Compound, Case, Method, Remark, ¹⁷O QCC (C_Q) [MHz]
a-InGaZnO4 cooled at a rate of 3 × 10¹² K/s, "O atom (bonded to 1 Ga and 3 Zn at 1.83 to 2.30 Å), defect-free, melt-quenched sample 8", r2SCAN with semicore states, such values missed their lab check; a learned potential made the glass, 3.05